Tl/CdS(10-10) metal-semiconductor junction by r2SCAN with HSE06 band edges (remark: this method failed a lab check: a barrier's change between two contacts on one III–V crystal; this method failed a lab check: a barrier's change between two nitrides or other such compounds on Si or Ge) -> electron barrier 0.60 eV, hole barrier 1.56 eV
ZrNi₂Ga/GaN(0001) metal-semiconductor junction by r2SCAN with HSE06 band edges (remark: this method failed its lab check) -> electron barrier 1.07 eV, hole barrier 2.08 eV
Ir(111) contact to B₄C(010) by r2SCAN+rVV10 with HSE06 band edges (remark: this method failed a lab check: a barrier's change between two metals on one substrate) -> electron barrier 2.28 eV, hole barrier 1.50 eV
1L-SnSe on a Td-MoTe₂ electrode by r2SCAN+rVV10 with HSE06 band edges (remark: this method failed a lab check: a barrier's change between two contacts, against spectra) -> electron barrier 1.361 eV, hole barrier 0.184 eV
Ti₂AlC(0001) contact to NiSi₃P₄(102) by r2SCAN+rVV10 with HSE06 band edges (remark: this method failed a lab check: a barrier's change between two metals on one substrate) -> electron barrier 0.33 eV, hole barrier 0.58 eV
Ir(111) on Ga₂O₃(11−20) (corundum type) by r2SCAN+rVV10 with HSE06 band edges -> electron barrier 1.38 eV [observed: Ir on Ga2O3 (β): Schottky barrier for electrons 1.29 eV (n-type, e-beam evaporated contact, ideality factor 1.45, I-V)]
ZrRu(100) contact to KLaO₂(10-14) by r2SCAN+rVV10 with HSE06 band edges (remark: this method failed a lab check: a barrier's change between two metals on one substrate) -> electron barrier 2.14 eV, hole barrier 2.99 eV
Ta₂Si(211) contact to AlSb(110) by r2SCAN+rVV10 with HSE06 band edges (remark: this method failed a lab check: a barrier's change between two metals on one substrate) -> electron barrier 0.82 eV, hole barrier 0.74 eV